Simulation summary

We ran a mean-field microkinetic model on rev-vdW-DF2 (worse than guessing on published processes) on thermal AB-cycle ALD of NiSi (A = Ni(PF3)4, B = SiH3N(CH3)2) on Ni/Si-terminated NiSi(111) (doses: 10 Pa for 2 s then 100 Pa for 10 s, with 5 s purges) (remark: this model missed its lab check; saturation is unsure, as dense layers rebuild the surface; no growth of NiSi, with solid SiC favoured; that may be false, as this functional puts deposition too far uphill) and found that its net Ni growth per cycle (200 °C) is 0.00 atoms/nm², its net Si growth per cycle (200 °C) is 0.00 atoms/nm², its net Ni growth per cycle (300 °C) is 0.00 atoms/nm², its net Si growth per cycle (300 °C) is 0.00 atoms/nm², its net Ni growth per cycle (400 °C) is 0.00 atoms/nm² and its net Si growth per cycle (400 °C) is 0.00 atoms/nm².